Computed values

Compound & Symmetry & System & Functional & Remark & Result \\
\hline
Cu2 Mg1 O4 Zn1 & Pm, no. 6 & - & PBEsol & - & N(E) within ~0.2 eV of EF 0.769 states/eV per atom; spin polarization near EF -18.59 %; max. atomic spin moment ms 0.181 Bohr magnetons \\
L10 NiZn & P4/mmm, no. 123 & - & r2SCAN & - & N(E) within ~0.2 eV of EF 0.287 states/eV per atom; mean Fermi velocity ⟨vF⟩ 7.848 10⁵ m/s \\
Ge1 Pt3 Si2 Ti3 & P6̄, no. 174 & constrained to the Ti₃Co₃GeSi₂ lattice & revPBE & - & N(E) within ~0.2 eV of EF 0.558 states/eV per atom \\
Fe1 Mn1 & Pm3̄m, no. 221 & - & r2SCAN & - & N(E) within ~0.2 eV of EF 0.879 states/eV per atom; mean Fermi velocity ⟨vF⟩ 2.938 10⁵ m/s; spin polarization near EF 91.32 %; max. atomic spin moment ms 3.298 Bohr magnetons \\
NdLaBr4 & - & sheet & RPBE & - & N(E) within ~0.2 eV of EF 0.361 states/eV per atom; spin polarization near EF 67.71 %; max. atomic spin moment ms 4.140 Bohr magnetons \\
Cu1 Hg2 P1 & Cmcm, no. 63 & - & PBE & doubtful & N(E) within ~0.2 eV of EF 0.343 states/eV per atom \\
C3 Si5 & R3m, no. 160 & under 2 GPa pressure & GFN1-xTB (tight binding) & doubtful: it relaxed to a cell whose proportions differ from the given one's by over 8% & N(E) within ~0.2 eV of EF 0.308 states/eV per atom \\
hexagonal Co2Ge & P63/mmc & at 5 GPa & r2SCAN & - & N(E) within ~0.2 eV of EF 0.871 states/eV per atom \\
Ag1 La1 Ni1 & P6̄2m, no. 189 & - & LDA & - & N(E) within ~0.2 eV of EF 0.574 states/eV per atom \\
Cu3Mg2CdAs4 & P-42m & - & TPSS & - & N(E) within ~0.2 eV of EF 0.459 states/eV per atom \\
Bi1 Ga1 Ge2 Se5 & P3m1, no. 156 & - & LDA & - & N(E) within ~0.2 eV of EF 0.309 states/eV per atom \\
Hf1 Ni2 Si4 Ti1 & Pm, no. 6 & uniaxial strain ε = -1% along [100] & PBE & doubtful: the k-mesh, or the interpolation on it, may be too coarse & N(E) within ~0.2 eV of EF 0.578 states/eV per atom \\
BiSb3Se2Te4 & Imm2 & at 1.5 GPa & TPSS & - & N(E) within ~0.2 eV of EF 0.578 states/eV per atom \\
Au3 In4 Sn2 & P3̄m1, no. 164 & uniaxial strain ε = +1.5% along [0001] & LDA & - & N(E) within ~0.2 eV of EF 0.380 states/eV per atom \\
fcc Pd & - & under 2.5 GPa pressure & RPBE+SOC & - & N(E) within ~0.2 eV of EF 2.014 states/eV per atom; mean Fermi velocity ⟨vF⟩ 2.929 10⁵ m/s \\
CoNiAl2 & Cmcm & - & LDA & - & N(E) within ~0.2 eV of EF 0.713 states/eV per atom; max. atomic spin moment ms 0.000 Bohr magnetons \\